First-principles data

PBEsol on r²SCAN geometries predicts that Ge on N's site in Ti2N (P42/mnm) (remark: not checked against measurements) has a solution energy (against bulk Ge and N2) of 6.14 eV.

r²SCAN gives the recoil ejection of F from the surface of H/Si(111) (initially one H atop each surface Si) with 7.8 × 10¹⁴ cm⁻² of the H replaced by F (kick along the outward normal to the F atom, which has 1 F-Si bond to the surface and is outermost, 1.15 nm² cell at 0 K) (remark: this method missed its lab check on differences between elements' cohesive energies) a frozen-atom removal energy (to take neutral F far away with every atom frozen) of 5.72 eV.

RPBE-D3//r²SCAN+rVV10 gives NH adsorbed on the amorphous Al2O3 surface carrying 7.2 OH per square nanometre (coverage 0.90 per nm², reacted: NH2 (with H from the surface, on O)) (remark: not checked against measurements; one small patch, and a learned potential made the glass; the surface is metastable, as it has a lower form; other products may be lower) a reactive adsorption energy from the gas (negative if exothermic) of -2.15 eV.

ωB97M-V//ωB97X-D3(BJ) gives the gas-phase ion-pair formation e⁻ + GeF4(PMe3) → GeF4⁻ + PMe3⁺ + e⁻ (remark: not checked against measurements) a thermochemical threshold energy at 0 K of 7.13 eV.

r²SCAN+rVV10 gives Y-doped layered hexagonal Al0.67Sc0.33N (8.33% of cation sites, layers held flat) (clamped to the wurtzite phase's (0001) plane at -1% biaxial strain, one quasi-random Al28Sc16Y4N48 cell) (remark: not checked against measurements) an energy relative to the wurtzite film of 288.3 meV per formula unit.

LC-ωPBE-D3(BJ)/SMD//B3LYP-D4 predicts that the aqueous oxidation of the Si-H bond of Si-H at a corner of a ten-atom cage cut from silicon and capped with H, as on a (111) face (a cluster model of silicon) by H2O2 (3 further explicit waters, etchant at 1 mol/L, multistep oxidation) (remark: this method missed its lab check) has a Gibbs energy of the reactant complex relative to the separated reactants (25 °C) of 26.4 kJ/mol, a Gibbs energy of the intermediate relative to the separated reactants (adduct, 25 °C) of 112.9 kJ/mol, a Gibbs energy of the second transition state relative to the separated reactants (H-O forms, Si-H breaks and O-O breaks, 25 °C) of 167.7 kJ/mol and a Gibbs energy of the product complex relative to the separated reactants (25 °C) of -380.8 kJ/mol.

harmonic transition-state theory on optB88-vdW//rev-vdW-DF2 predicts that the reaction Ni(Cp)* + H* → Ni* + CpH* on Al/Ni-terminated NiAl(110) (remark: the same calculation in rev-vdW-DF2 missed its lab check on barriers; the saddle is only one stage's, and another may be higher; DFT didn't follow the whole path) has a log10 of the forward rate constant in s⁻¹ (200 °C, per site at unit coverages) of -15.4, a log10 of the forward rate constant in s⁻¹ (300 °C, per site at unit coverages) of -10.6, a log10 of the forward rate constant in s⁻¹ (400 °C, per site at unit coverages) of -7.2 and a log10 of the backward rate constant in s⁻¹ (300 °C, per site at unit coverages) of 5.8.

r²SCAN predicts that interstitial O in amorphous In-Ga-Zn oxide (In:Ga:Zn = 4:1:1) (at a site where it rests at charge 0 as a peroxide ion, with O bonded to In at 2.10 Å, In at 2.37 Å, and O bonded to In at 2.23 Å, In at 2.28 Å, Fermi level at the conduction band minimum, against ½O2) (remark: a learned potential made the glass; not checked against measurements, and a related check on crystals missed; one site in one model) has a formation energy (charge 0) of 0.45 eV and a formation energy (charge -2) of -1.22 eV.